First-principles data

Au4InP (space group F-43m) by DFT-PBEsol → crystallographic density Dx 13.45 g/cm³, mean nearest-neighbour (NN) spacing 2.887 angstrom, lattice parameter a 7.726 angstrom, P-site bond length averaged over the 16 nearest neighbours 3.238 angstrom